the O interstitial near the amorphous HfO2/monolayer WS2 interface (0.1 Å into the monolayer WS2 from interface 1, bonded to 1 S at charge 0, bonded to 1 H + 1 Hf at charge -2) was studied in TASK (remark: one site in one model; one charge is only metastable; the same calculation in HSE06 missed its lab check), where its thermodynamic charge transition level ε(0/-1) relative to the valence band maximum of monolayer WS2 equals 1.95 eV.